Computed values

Within TASK, (V_O + H) near the interface of amorphous SiO2 with overlying orthorhombic Hf0.5Zr0.5O2(100) (orthorhombic Hf0.5Zr0.5O2 side, distance to interface 1 = 1.8 Å) (remark: one site in one model; the passivant doesn't stay bonded at the defect; a nearby site is lower; a lower state of another sort isn't counted; includes a wider rearrangement of the stack; its depth differs with its charge; the same calculation in HSE06 missed its lab check) is found to have a (+3/+1) charge transition level above the VBM of orthorhombic Hf0.5Zr0.5O2 of 2.77 eV.